DFT results

gaseous Hf(SiH3)4, name: tetrakis(silyl)hafnium
functional: B2GP-PLYP-D3(BJ)//ωB97X-D3(BJ)
remark: not checked against measurements
ionization energy without geometry relaxation: 8.93 eV
adiabatic IP (cation undergoes rearrangement): 6.89 eV
electron affinity (vertical): 1.81 eV
adiabatic electron affinity (EA_a): 2.09 eV
vertical detachment energy of the anion: 2.29 eV

gaseous NHEt, name: ethylaminyl radical
functional: CCSD(T)//ωB97X-D3(BJ)
remark: not checked against measurements
ionization energy without geometry relaxation: 10.32 eV
adiabatic IP (cation undergoes rearrangement): 5.36 eV
electron affinity (vertical): 0.43 eV
vertical detachment energy of the anion: 0.63 eV

gaseous POCl3, name: phosphoryl chloride
functional: r2SCAN-D4//ωB97X-D3(BJ)
remark: not checked against measurements
ionization energy without geometry relaxation: 11.27 eV
adiabatic ionization energy: 10.83 eV
adiabatic electron affinity (EA_a): 1.85 eV
vertical detachment energy of the anion: 3.50 eV

gaseous HOCO, name: hydroxyformyl radical
functional: CCSD(T)//ωB97X-D3(BJ)
remark: not checked against measurements
ionization energy without geometry relaxation: 9.94 eV
electron affinity (vertical): 0.91 eV
vertical detachment energy of the anion: 2.06 eV

gaseous Co(CO)2(NO)(N2), name: dicarbonyl(dinitrogen)(nitrosyl)cobalt
functional: B2GP-PLYP-D3(BJ)//ωB97X-D3(BJ)
ionization energy without geometry relaxation: 7.73 eV

gaseous Hf(NMe2)(OEt), name: (dimethylamido)(ethoxo)hafnium
functional: ωB97M-V//ωB97X-D3(BJ)
remark: not checked against measurements
ionization energy without geometry relaxation: 6.29 eV
adiabatic ionization energy: 5.97 eV

gaseous W(tBu)F5, name: (tert-butyl)pentafluorotungsten
functional: r2SCAN-D4//ωB97X-D3(BJ)
remark: not checked against measurements
ionization energy without geometry relaxation: 9.88 eV
IE_ad (cation made up of loosely associated fragments): 8.24 eV
electron affinity (vertical): 1.85 eV
adiabatic electron affinity (EA_a): 2.39 eV
vertical detachment energy of the anion: 2.89 eV

gaseous CHFCl, name: chlorofluoromethyl radical
functional: r2SCAN-D4//ωB97X-D3(BJ)
remark: not checked against measurements
ionization energy without geometry relaxation: 9.28 eV
electron affinity (vertical): -0.19 eV
vertical detachment energy of the anion: 2.04 eV

gaseous GeH2Cl, name: chlorogermyl radical
functional: B2GP-PLYP-D3(BJ)//ωB97X-D3(BJ)
remark: not checked against measurements
ionization energy without geometry relaxation: 8.92 eV
adiabatic ionization energy: 7.94 eV
electron affinity (vertical): 1.45 eV
adiabatic electron affinity (EA_a): 2.25 eV
vertical detachment energy of the anion: 2.87 eV

gaseous Ir(acac)(C2H4), name: (acetylacetonato)(ethylene)iridium
functional: r2SCAN-D4//ωB97X-D3(BJ)
remark: not checked against measurements
ionization energy without geometry relaxation: 6.82 eV
adiabatic ionization energy: 6.77 eV
electron affinity (vertical): 0.69 eV
adiabatic electron affinity (EA_a): 1.21 eV
vertical detachment energy of the anion: 1.84 eV

gaseous GeMe(OH), name: hydroxo(methyl)germanium
functional: CCSD(T)//ωB97X-D3(BJ)
remark: not checked against measurements
ionization energy without geometry relaxation: 8.86 eV
adiabatic ionization energy: 8.53 eV
electron affinity (vertical): 0.14 eV
adiabatic electron affinity (EA_a): 0.28 eV
vertical detachment energy of the anion: 0.38 eV

gaseous YH2, name: yttrium dihydride
functional: r2SCAN-D4//ωB97X-D3(BJ)
remark: not checked against measurements
ionization energy without geometry relaxation: 6.29 eV
adiabatic ionization energy: 6.23 eV
electron affinity (vertical): 0.81 eV
adiabatic electron affinity (EA_a): 0.87 eV
vertical detachment energy of the anion: 0.88 eV

gaseous FCN, name: cyanogen fluoride
functional: r2SCAN-D4//ωB97X-D3(BJ)
remark: this method's mean absolute error is over its lab check's limit
ionization energy without geometry relaxation: 13.34 eV
adiabatic electron affinity (EA_a): 0.52 eV

gaseous AsS, name: arsenic monosulfide
functional: CCSD(T)//ωB97X-D3(BJ)
remark: not checked against measurements
ionization energy without geometry relaxation: 7.80 eV
adiabatic ionization energy: 7.81 eV
electron affinity (vertical): 1.39 eV
adiabatic electron affinity (EA_a): 1.60 eV
vertical detachment energy of the anion: 1.63 eV

gaseous (CF3)2C=CH2, name: hexafluoroisobutene
functional: PBE0-D3(BJ)//ωB97X-D3(BJ)
ionization energy without geometry relaxation: 11.75 eV
adiabatic ionization energy: 11.21 eV

gaseous La(OH)3, name: trihydroxolanthanum
functional: B2GP-PLYP-D3(BJ)//ωB97X-D3(BJ)
remark: not checked against measurements
ionization energy without geometry relaxation: 10.10 eV
adiabatic ionization energy: 9.25 eV
electron affinity (vertical): 0.19 eV
adiabatic electron affinity (EA_a): 0.30 eV
vertical detachment energy of the anion: 0.44 eV

gaseous AlF(OH)2, name: fluorodihydroxoaluminium
functional: r2SCAN-D4//ωB97X-D3(BJ)
remark: not checked against measurements
ionization energy without geometry relaxation: 11.58 eV
adiabatic ionization energy: 10.98 eV
adiabatic electron affinity (EA_a): 0.42 eV
vertical detachment energy of the anion: 1.39 eV

gaseous CF3COOH, name: trifluoroacetic acid
functional: PBE0-D3(BJ)//ωB97X-D3(BJ)
ionization energy without geometry relaxation: 11.74 eV
adiabatic ionization energy: 11.22 eV

gaseous LuCl, name: lutetium monochloride
functional: CCSD(T)//ωB97X-D3(BJ)
remark: not checked against measurements
ionization energy without geometry relaxation: 7.14 eV
adiabatic ionization energy: 7.12 eV

gaseous SiEt(OMe)2, name: ethyldimethoxosilicon
functional: r2SCAN-D4//ωB97X-D3(BJ)
remark: not checked against measurements
ionization energy without geometry relaxation: 7.16 eV
adiabatic ionization energy: 5.98 eV
electron affinity (vertical): 0.24 eV
adiabatic electron affinity (EA_a): 0.99 eV
vertical detachment energy of the anion: 1.70 eV

gaseous MoOCl(OiPr), name: chloro(isopropoxo)oxomolybdenum
functional: PBE0-D3(BJ)//ωB97X-D3(BJ)
remark: not checked against measurements
ionization energy without geometry relaxation: 8.39 eV
adiabatic ionization energy: 7.95 eV
electron affinity (vertical): 1.22 eV
adiabatic electron affinity (EA_a): 1.38 eV
vertical detachment energy of the anion: 1.53 eV

gaseous Zn(EtCp), name: (ethylcyclopentadienyl)zinc
functional: PBE0-D3(BJ)//ωB97X-D3(BJ)
remark: not checked against measurements
ionization energy without geometry relaxation: 7.69 eV
adiabatic ionization energy: 7.35 eV
electron affinity (vertical): 1.11 eV
AEA (anion consists of loosely bound fragments): 1.79 eV
VDE (fragmented anion, loosely held together): 2.58 eV

gaseous InH2(OH), name: dihydrido(hydroxo)indium
functional: B2GP-PLYP-D3(BJ)//ωB97X-D3(BJ)
remark: not checked against measurements
ionization energy without geometry relaxation: 10.85 eV
adiabatic ionization energy: 9.77 eV
adiabatic electron affinity (EA_a): 0.53 eV
vertical detachment energy of the anion: 1.34 eV

gaseous NbI4, name: niobium tetraiodide
functional: r2SCAN-D4//ωB97X-D3(BJ)
remark: not checked against measurements
ionization energy without geometry relaxation: 6.89 eV
adiabatic ionization energy: 7.00 eV
adiabatic electron affinity (EA_a): 2.87 eV

gaseous ZrClBr2, name: dibromochlorozirconium
functional: ωB97M-V//ωB97X-D3(BJ)
ionization energy without geometry relaxation: 7.98 eV

gaseous HfCl4, name: hafnium tetrachloride
functional: ωB97M-V//ωB97X-D3(BJ)
remark: not checked against measurements
ionization energy without geometry relaxation: 11.99 eV
adiabatic ionization energy: 11.42 eV
electron affinity (vertical): 0.56 eV
adiabatic electron affinity (EA_a): 1.18 eV
vertical detachment energy of the anion: 2.34 eV

gaseous TiCl(NMe2)2, name: chlorobis(dimethylamido)titanium
functional: PBE0-D3(BJ)//ωB97X-D3(BJ)
remark: not checked against measurements
ionization energy without geometry relaxation: 6.66 eV
adiabatic ionization energy: 6.51 eV
electron affinity (vertical): 0.06 eV

gaseous ScCl3(PH3), name: trichloro(phosphine)scandium
functional: r2SCAN-D4//ωB97X-D3(BJ)
remark: not checked against measurements
ionization energy without geometry relaxation: 10.27 eV
adiabatic ionization energy: 9.66 eV
electron affinity (vertical): 0.50 eV
adiabatic electron affinity (EA_a): 1.14 eV
vertical detachment energy of the anion: 1.62 eV

gaseous RhCl(CO)3, name: tricarbonylchlororhodium
functional: ωB97M-V//ωB97X-D3(BJ)
remark: not checked against measurements
ionization energy without geometry relaxation: 9.21 eV
adiabatic ionization energy: 8.93 eV
electron affinity (vertical): 1.01 eV
adiabatic electron affinity (EA_a): 1.45 eV
vertical detachment energy of the anion: 2.42 eV

gaseous CF3OH, name: trifluoromethanol
functional: CCSD(T)//ωB97X-D3(BJ)
ionization energy without geometry relaxation: 13.89 eV
adiabatic ionization energy: 12.95 eV

gaseous In(NMe2), name: (dimethylamido)indium
functional: r2SCAN-D4//ωB97X-D3(BJ)
remark: not checked against measurements
ionization energy without geometry relaxation: 7.27 eV
adiabatic ionization energy: 6.77 eV
electron affinity (vertical): 0.22 eV

gaseous Ga(O2CH), name: (formato)gallium
functional: PBE0-D3(BJ)//ωB97X-D3(BJ)
remark: not checked against measurements
ionization energy without geometry relaxation: 9.42 eV
adiabatic ionization energy: 9.23 eV
AEA (anion rearranges): 0.20 eV
anion vertical detachment energy (after anion rearrangement): 0.76 eV